At the RPBE//rev-vdW-DF2 level, the reaction Ir(C2H4)2(acac)* → Ir(C2H4)2* + acac* on Ir(111) precovered with 7.4 O per nm² (1.61 nm² cell, acac: acetylacetonate) (remark: the reactant is unbound in this method, so this means little) shows an energy barrier for the surface reaction from the adsorbed initial state of 0.64 eV. According to optB88-vdW//rev-vdW-DF2, the reaction Al(iPr-amd)Cl* → Al(iPr-amd)* + Cl* on Al-terminated NiAl(100) (iPr-amd: N,N'-diisopropylacetamidinate) (remark: the same calculation in rev-vdW-DF2 missed its lab check) has an energy barrier for the surface reaction from the adsorbed initial state of 0.74 eV. According to RPBE//rev-vdW-DF2, the reaction dmap* → CH3N(CH3)CH2C(CH3)O* + H* on Al/Cu-terminated η2-CuAl(001) (axes b < c < a) (dmap: 1-dimethylamino-2-propoxide) has an energy barrier for the surface reaction from the adsorbed initial state of 1.59 eV. According to optB88-vdW//rev-vdW-DF2, RhCl(PF3)2* dissociation into RhCl(PF3)* and PF3* on Rh(211) with 7.9 preadsorbed NH per nm² (lateral cell area: 1.78 nm²) (remark: the same calculation in rev-vdW-DF2 missed its lab check on clean surfaces' barriers; an adsorbed state may be short-lived; it may split as it lands; the saddle has no imaginary mode on a rigid slab) has an energy barrier for the surface reaction from the adsorbed initial state of 0.11 eV. At the RPBE//rev-vdW-DF2 level, CH3CH2CH2CH3* dissociating to CH3CH2CH2CH2* + H* on Al/Cu-terminated θ-CuAl2(101) (remark: the reactant is unbound in this method, so this means little) shows an energy barrier for the surface reaction from the adsorbed initial state of 1.90 eV. At the r2SCAN+rVV10//rev-vdW-DF2 level, the reaction Mo(CH2CHCH2)Cp(CO)2* → Mo(CH2CHCH2)(CO)2* + (Cp)* on Mo(111) (remark: the same calculation in rev-vdW-DF2 missed its lab check; the barrier may be far too high, as the path may not begin at the reactant's lowest pose; only an estimate, as no saddle converged) shows an energy barrier for the surface reaction from the adsorbed initial state of 1.45 eV and an apparent activation barrier, referenced to the gas-phase reactant of -4.05 eV. At the RPBE//rev-vdW-DF2 level, the reaction Ru(tmm)(CO)3* → Ru(tmm)(CO)2* + CO* on Ru(10-15) precovered with 2.4 tmm per nm² (1.69 nm² cell, tmm: trimethylenemethane) (remark: a ligand is bound by another atom than usual; the reactant is unbound in this method, so this means little) shows an energy barrier for the surface reaction from the adsorbed initial state of 0.00 eV. According to RPBE//rev-vdW-DF2, the reaction NiCp(NO)* → Ni(Cp)* + NO* on Ni/Si-terminated NiSi(111) precovered with 5.2 Cl per nm² (lateral cell area: 1.16 nm²) (remark: the layer rearranges into a higher form than its reference, and a lower one may exist; the search may have missed a lower arrangement of the layer; the reactant is unbound in this method, so this means little) has an energy barrier for the surface reaction from the adsorbed initial state of 0.57 eV. According to rev-vdW-DF2, the elementary step *Al(Me-amd)(C2H5) → *Al(Me-amd) + *C2H5 over Al/Ru-terminated RuAl(110) (Me-amd: N,N'-dimethylacetamidinate) (remark: this method missed its lab check) has an energy barrier for the surface reaction from the adsorbed initial state of 0.18 eV. At the RPBE//rev-vdW-DF2 level, the transfer of one chlorine atom from CoCl2* to the surface, leaving CoCl*, on CoAl(110) (Al/Co-terminated, 3.3 preadsorbed CH3CH(CH2)CH3/nm²) (lateral cell area: 0.91 nm²) (remark: the saddle has no imaginary mode on a rigid slab; the barrier may be too low, as DFT didn't follow the whole path) shows an energy barrier for the surface reaction from the adsorbed initial state of 0.09 eV, a reverse activation energy relative to the separately adsorbed products of 1.31 eV and an apparent activation barrier, referenced to the gas-phase reactant of -1.39 eV. At the optB88-vdW//rev-vdW-DF2 level, AlH2(CH2CHCH2)* → AlH(CH2CHCH2)* + H* on the Al-terminated Ni2Al3(10-11) surface (remark: the same calculation in rev-vdW-DF2 missed its lab check; the barrier may be too low, as DFT didn't follow the whole path) shows an energy barrier for the surface reaction from the adsorbed initial state of 0.53 eV and an apparent activation barrier, referenced to the gas-phase reactant of -2.11 eV. At the optB88-vdW//rev-vdW-DF2 level, the reaction SiHCl3* → SiCl3* + H* on Si-terminated tetragonal MoSi2(112) precovered with 1.8 C6H6 per nm² (1.65 nm² cell) (remark: the same calculation in rev-vdW-DF2 missed its lab check on clean surfaces' barriers; only an estimate, as no saddle converged) shows an energy barrier for the surface reaction from the adsorbed initial state of 0.54 eV. At the optB88-vdW//rev-vdW-DF2 level, cyclo[C(CH3)(SiI2)CHCHCHCH]* → (MeCp)* + SiI2* on the Sc/Si-terminated ScSi(010) surface (c < a < b setting) (remark: the same calculation in rev-vdW-DF2 missed its lab check; a pose with a barely broken bond is lower; the path may rise further; only an estimate, as no saddle converged; a reactant or product has no intact minimum; further bonds break past the saddle) shows an energy barrier for the surface reaction from the adsorbed initial state of 0.32 eV. According to r2SCAN+rVV10//rev-vdW-DF2, the reaction Hf(NH2)Cp2Cl2* → Hf(HCl)Cp2(NH)Cl* on Hf/N-terminated HfN(100) (remark: the same calculation in rev-vdW-DF2 missed its lab check; an adsorbate's ring lies on the surface, and has nearly left its metal; the path's real top is probably higher; only an estimate, as no saddle converged) has an energy barrier for the surface reaction from the adsorbed initial state of 2.73 eV. According to RPBE//rev-vdW-DF2, the elementary step Co(CH2CHCH2)* → Co(CH2CHCH)* + H* at the Co/Si-terminated (110) surface of CoSi2 (remark: the surface itself rearranges) has an energy barrier for the surface reaction from the adsorbed initial state of 0.81 eV.